Calculated properties

r2SCAN predicts that FeNi$_{15}$Sb$_{4}$ (space group P4/mmm, tetragonal) has an elongation of the equilibrium shape of 1, a flatness of the equilibrium shape of 1.09, a mean surface energy of the equilibrium shape of 1.43 J/m² and a formation energy of a 5 nm particle of 0.058 eV per atom.